[r2SCAN] tetragonal NaSc4P4 [I4/mmm]: ΔH_f = -1.43 eV atom⁻¹
[r²SCAN+rVV10] orthorhombic Ba(NO2)I [Pnma]: ΔH_f = -1.39 eV atom⁻¹
[r²SCAN+rVV10] Cu3Te2Se [Pmmn]: ΔH_f = -0.10 eV atom⁻¹
[r2SCAN] orthorhombic ZrTa2Tc2Os [Cmmm]: net magnetic moment μ = 0.00 μ_B/atom
[r2SCAN] cubic GdAg2In [Fm-3m]: largest site-resolved magnetic moment = 7.13 Bohr magnetons, magnetization = 0.00 T, magnitude of the spin polarization at the Fermi level = 0.0 %, E(lowest non-FM order) − E(FM) = -14 meV per magnetic atom
[the Bethe-Salpeter equation (on r²SCAN's bands)] monoclinic Na4O(O2) [P2/m]: Bethe-Salpeter binding energy E_b of the first singlet exciton = 1.812 eV, energy of the first bright exciton relative to the lowest singlet exciton = 650 meV, total oscillator strength f_tot of the first bright exciton = 0.89 per nm³, first bright exciton's oscillator strength in its most strongly absorbed polarisation = 2.7 per nm³, exciton singlet–triplet splitting = 1084.6 meV
[LDA] rhombohedral BaTiO3: net magnetic moment μ = 0.00 μ_B/atom
[r2SCAN] defect chalcopyrite CdGa2Se4: net magnetic moment μ = 0.00 μ_B/atom